Computed values

Compound	System	Method	Remark	Result
Y-doped wurtzite AlN with Y on 8.33% of cation sites	(0001) film, biaxial strain ε = +3%, one quasi-random cation arrangement in an Al44Y4N48 cell	PBEsol	not checked against measurements	longitudinal sound speed along c at open circuit 9.24 km/s
monoclinic HfO2(010) between TiN(001) electrodes with 3.7 more O per nm²	added F atom (bonded to 2 Hf at 2.02 to 2.10 Å with an angle of 108°; 2.6 Å into the monoclinic HfO2(010) from the electrode's outer plane) at interstitial F (2.6 Å into the monoclinic HfO2(010) from the electrode's outer plane) in a stack	r2SCAN	one small model of the interface; includes a wider rearrangement of the stack	Bader charge of F (ground state) -0.77 e; gain of electrons on the atom with a core hole (in the bands within about 1 eV of the Fermi level) 0.00